Formula, Space group, System, Method, Remark, Surface energy per unit area [J m-2]
Ga2InAs2Sb(010) surface, Cm, 6.3 Å film, HSE, -, 0.6
BaV2O6 (barium metavanadate), C2/m, "(010) slab, 7.5 Å film", HSE, doubtful: it includes the strain energy of another functional's geometry, 0.2